[r²SCAN] AlNiSc₂ [P4/mmm]: density = 4.16 g/cm³, energy above competing phases = 44 meV/atom, cohesive energy = 4.55 eV/atom, states at Fermi level = 0.55 per eV per atom
[rev-vdW-DF2] CdAs₂Cl₂ [R3̄m]: density = 4.33 g/cm³, energy above competing phases = 34 meV/atom
[PBEsol] ScGeSe [P4/nmm]: density = 5.76 g/cm³, energy above competing phases = 58 meV/atom, states at Fermi level = 0.44 per eV per atom
[r2SCAN+rVV10] GeMo₄Se₈ [F4̄3m]: density = 6.81 g/cm³, energy above competing phases = 73 meV/atom, cohesive energy = 4.44 eV/atom, states at Fermi level = 0.18 per eV per atom